DFT results

r²SCAN+rVV10 predicts that initially bare anatase TiO2(101), after adsorbing 1.7 HBr per nm² (1.16 nm² cell) (remark: from a provisional projection) has a mean Br-Ti ICOHP for added Br bonded to 1 Ti of -3.60 eV and an avg. Br-Ti bond order from ICOBI, added Br on 1 Ti of 0.83.

PBEsol on r²SCAN geometries predicts that an extra K atom in amorphous Ta2O5 (charge +1, mean over cells) (remark: not checked against measurements; a learned potential made the glass; a lower path may be missing) has a migration barrier over 10 Å from the lowest-energy site of 2.43 eV.

DFT-HSE06 predicts that an O vacancy (charge +1; the missing O was bonded to 3 In and 1 Zn; nearest metals In at 2.0 Å, Zn at 2.0 Å, In at 2.4 Å, In at 2.8 Å and Zn at 3.7 Å) in amorphous In-Ga-Zn-O (In:Ga:Zn = 1:1:2) (remark: not checked against measurements; a learned potential made the glass) has a relative energy referenced to the average of the two adjacent charge states (if positive, not stable at any Fermi level) of 0.86 eV.

HSE06 on r²SCAN geometries predicts that an In atom (bonded to 5 O; to 6 O without the defect; 2.65 Å from the defect) at an O vacancy (charge 0; the missing O was bonded to 2 In and 2 Ga; nearest metals Ga at 1.8 Å, In at 1.9 Å, Ga at 2.2 Å, In at 2.7 Å and Ga at 3.3 Å) in In-Ga-O in the amorphous phase (In:Ga at. ratio 3:1) (remark: such values missed their lab check, which had only other elements; a learned potential made the glass; it may ionize in a larger cell) has a ¹¹⁵In quadrupolar coupling constant C_Q of 276 MHz.

ωB97M-V/SMD//B3LYP-D4 predicts that the second transition state in the aqueous cleavage of the Si-N bond of SiH-NH at a corner of the cage Si4(NH)6, whose other corners bear H (a cluster model of silicon nitride) by OH⁻ (3 further explicit waters, etchant at 1 mol/L, associative path; at this point: Si-N breaks and H transfer) has a Wiberg bond order between the central Si and the leaving N of 0.45, a partial charge on the central Si from IAO population analysis of 1.46 e and an intrinsic atomic orbital (IAO) charge of the departing nitrogen of -1.07 e.

rev-vdW-DF2 predicts that GaBr3 adsorbed on bare Cu(111) (coverage 1.14 per nm², reacted: split into GaBr (on Cu) and 2 × Br (on Cu), 2 Br-Ga bonds opened) (remark: the same calculation in r2SCAN+rVV10 missed its lab check; counts from the monomer, though the vapour can be largely dimers; other products may be lower) has a reactive adsorption energy relative to the gas-phase molecule (negative = exothermic) of -2.47 eV.

RPBE//rev-vdW-DF2 predicts that the reaction Sc(CH3C(CH2)CH3)Cl2* → ScCl2* + CH3C(CH2)CH3* on Al/Sc-terminated Al3Sc(111) (remark: this method puts whole depositions too far uphill) has a reaction energy with each species adsorbed separately of 0.33 eV.

vdW-DF2 predicts that CF3COOH on Co(0001) with every fcc hollow filled by H (1.19 intact molecules per nm²) (remark: not checked against measurements; at best metastable, as a reacted form is lower in r2SCAN+rVV10) has an energy of adsorption, negative when adsorption is favorable of -0.32 eV.